First-principles data

According to GFN1-xTB (tight binding), HfGeSi₄N₈ (No. 160) (-1% biaxial strain in the (10-10) plane) has a calculated energy gap of 1.84 eV.